Q: What does r2SCAN+rVV10 give for the etch step (*N)SiF3 + SF4(g) → *N(SF3) + SiF4(g) (SF4 breaking the last Si-N back bond; once the site has reacted with 2 HF; the site also has a dative bond) on (0001) face of beta-Si₃N₄ carrying 6.0 NH₂ and 6.0 NH groups per square nanometer (simulation box with 1.50 nm² in-plane area) (remark: not checked against measurements; a better way to the gas may need less; other bonds change too; the reference surface relaxed to a lower form)?
A: The desorption energy of the gaseous product is 0.35 eV.

Task: estimate the HSE06-D3(BJ)//r2SCAN+rVV10 with a ωB97M-V cluster correction result for the reaction O-SiH(NMe2)2* + NH3 → O-Si(NH2)(NMe2)2* + H2 (co-reactant's ligand exchange; following O-H* + SiH(NMe2)3 → O-SiH(NMe2)2* + HNMe2; the grafted Si is bonded to one O of the surface) on α-cristobalite SiO2(101) with 4.9 single silanols per nm² (1.63 nm² cell) (remark: not checked against measurements; includes a rearrangement after desorption).
Answer: desorption energy of the gaseous product -0.39 eV